Compound, Space group, Theory, Remark, Result
La5Pb3Se, P6_3/mcm, r2SCAN, -, density of states at the Fermi energy 0.47 per eV per atom
Ba3Ag9Zn2, Immm, r2SCAN, -, ΔEf -0.18 eV per atom
AuInSnSe3, Cmcm, r2SCAN+rVV10, -, shortest Au–Se bond length 2.47 Å; shortest In–Se bond length 2.74 Å; shortest Sn–Se bond length 2.79 Å
C11H20AuClN2, C2/c, r2SCAN+rVV10, -, V/N 9.4 Å3/atom
Tl2PdF4, C2/m, r2SCAN, -, electric field gradient (EFG) Vzz at thallium nuclei -3.03 ×10²¹ V/m²; Tl quadrupolar asymmetry parameter ηQ 0.04; electric field gradient (EFG) Vzz at fluorine nuclei 13.7 ×10²¹ V/m²; F quadrupolar asymmetry parameter ηQ 0.05
VMnGa5, Cmmm, r2SCAN, -, density of states at the Fermi energy 0.25 per eV per atom
PdSeO3, C2/m, r2SCAN+rVV10, -, ⟨q_Bader⟩(Pd) 0.98 e; ⟨q_Bader⟩(Se) 2.08 e; ⟨q_Bader⟩(O) -1.02 e
Sr2MnRh4Sn3, P-4m2, r2SCAN, -, V/N 21.5 Å3/atom
USe2Br, Cmcm, r2SCAN+rVV10, -, shortest U–Se bond length 2.83 Å; shortest U–Br bond length 2.87 Å
Y3Cu4Ga4, Immm, r2SCAN, -, ⟨q_Bader⟩(Y) 1.66 e; ⟨q_Bader⟩(Cu) -0.50 e; ⟨q_Bader⟩(Ga) -0.74 e
C16H16Cl2GaNO3, P-1, r2SCAN+rVV10 shifted to the HSE06 gap, -, computed offset of the absorption onset above the band gap 0.09 eV; photon energy at which the direct absorption coefficient reaches 10 μm⁻¹ 2.71 eV; direct absorption coefficient at 589 nm 0.00 per μm; maximum theoretical PV efficiency for a 0.5-micrometer-thick absorber (direct absorption only) 10.5 %
stibnite Sb2S3, Pnma, r2SCAN+rVV10, -, C11 33.2 GPa; C12 16.7 GPa; C13 12.9 GPa; C22 98.4 GPa; C23 26.3 GPa; C33 45.6 GPa
BaLa2MgRu, P4/mmm, r2SCAN, -, electric field gradient (EFG) Vzz at barium nuclei 4.94 ×10²¹ V/m²; Ba quadrupolar asymmetry parameter ηQ 0.00; magnitude of the Ba quadrupole coupling constant 28.2 MHz; highest NQR transition frequency for Ba 14.1 MHz; electric field gradient (EFG) Vzz at lanthanum nuclei -4.30 ×10²¹ V/m²; La quadrupolar asymmetry parameter ηQ 0.21
BaLaCuTeSe2, Cmcm, r2SCAN+rVV10 shifted to the HSE06 gap, -, long-wavelength refractive index 2.57; high-frequency dielectric constant 6.61; optical constant n at 589 nm 2.84; long-wavelength birefringence 0.115; double refraction for 589 nm light 0.118; photon energy at which the direct absorption coefficient reaches 1 μm⁻¹ 2.26 eV
NbCoNiRh, Pmmm, r2SCAN, -, volume-normalized absorption cross section of a small nanosphere in water (400–700 nm) 6.4 μm²/μm³; volume-normalized absorption cross section of a small nanosphere in water (700–1350 nm) 1.8 μm²/μm³
Lu2CoGe2, C2/m, r2SCAN, -, resistivity–mean free path product along the worst axis 41.8 ×10⁻¹⁶ Ω m²
C28H28CoN2O12, P-1, HSE06, -, computed energy gap 3.25 eV
YNb6Sn6, P6/mmm, r2SCAN, -, electric field gradient (EFG) Vzz at yttrium nuclei -2.98 ×10²¹ V/m²; Y quadrupolar asymmetry parameter ηQ 0.00; electric field gradient (EFG) Vzz at niobium nuclei -11.1 ×10²¹ V/m²; Nb quadrupolar asymmetry parameter ηQ 0.92; magnitude of the Nb quadrupole coupling constant 85.6 MHz; highest NQR transition frequency for Nb 13.2 MHz
YbPb, P4/mmm, r2SCAN, -, ωp 4.86 eV; root-mean-square Fermi velocity 6.27 ×10⁵ m/s; ρ·λ 14.0 ×10⁻¹⁶ Ω m²; minimum plasma frequency 2.95 eV; largest intraband plasma frequency 5.57 eV; product of resistivity and electron mean free path along the most favourable axis 11.3 ×10⁻¹⁶ Ω m²
Mg2CuZn, Cmcm, r2SCAN, -, reflectivity at 450 nm 81 %; reflectivity at 550 nm 81 %; reflectivity at 633 nm 80 %; reflectivity at 650 nm 80 %
Cs2AgPmI6, P-3m1, r2SCAN+rVV10, 4f levels left out, distance to the convex hull 0.0 meV/atom; ρ 4.98 g/cm^3; E_form (SOC) -1.443 eV per atom
FeNi3, Pnma, r2SCAN, -, occupation n_3d per Fe atom 6.6; occupied Fe 3d band centre relative to EF -3.36 eV; occupation n_3d per Ni atom 8.8; occupied Ni 3d band centre relative to EF -2.37 eV
CsCu5S3, Pmma, r2SCAN, -, ⟨q_Bader⟩(Cs) 0.82 e; ⟨q_Bader⟩(Cu) 0.38 e; ⟨q_Bader⟩(S) -0.91 e
TiV2Cu, P4mm, r2SCAN, -, wavelength of the reflectance dip 400 nm; R_min at the reflectivity dip 49 %
V7Ir, I4/mmm, r2SCAN, -, resistivity–mean free path product along the worst axis 12.7 ×10⁻¹⁶ Ω m²
tavorite-type NaFe(SO4)F, -, HSE06, -, largest sphere-integrated Fe moment magnitude 3.41 Bohr magnetons
YSc2Se4, Cmcm, r2SCAN, -, average Bader volume per Y atom 15.7 Å^3; average Bader volume per Sc atom 11.1 Å^3; average Bader volume per Se atom 31.3 Å^3
Ca2Ag3, R-3m, r2SCAN, -, interband imaginary permittivity ε″ at 0.5 eV 44; interband imaginary permittivity ε″ at 0.75 eV 38; interband imaginary permittivity ε″ at 1 eV 33; interband imaginary permittivity ε″ at 1.25 eV 26; interband imaginary permittivity ε″ at 1.5 eV 17; interband imaginary permittivity ε″ at 2 eV 7.9
La6CBi3, P21/c, r2SCAN+rVV10, -, ΔEf -0.80 eV per atom
Mn2PdTe6, P-31m, r2SCAN+rVV10, -, density of states at the Fermi energy 0.39 per eV per atom
Hf7Co2Bi2, Imm2, r2SCAN, -, shortest Hf–Co bond length 2.50 Å; shortest Hf–Bi bond length 2.97 Å
Mn5Co6As, Immm, r2SCAN, -, electric field gradient (EFG) Vzz at arsenic nuclei -0.57 ×10²¹ V/m²; As quadrupolar asymmetry parameter ηQ 0.18; magnitude of the As quadrupole coupling constant 4.25 MHz; highest NQR transition frequency for As 2.14 MHz